First-principles data

At the HSE level, an ultrathin sheet of InSe shows a CBM depth below vacuum of 4.07 eV.
At the GGA-PBE level, an ultrathin sheet of PtS2 shows a CBM depth below vacuum of 4.56 eV.
At the LDA+SOC level, an ultrathin sheet of WSSe (bilayer, parallel stacking, Se over S) (remark: doubtful) shows a CBM depth below vacuum of 5.01 eV.
According to LDA, an ultrathin sheet of GaSe (bilayer, 180° twist, Se above a hollow site) has a CBM depth below vacuum of 4.40 eV.